Simulation summary

When gaseous WBr2Cl3 is calculated with ωB97M-V//ωB97X-D3(BJ), the ground-state spin multiplicity is 2.

When gaseous Ir(NH2)2F4 is calculated with ωB97M-V//ωB97X-D3(BJ), the ground-state spin multiplicity is 4.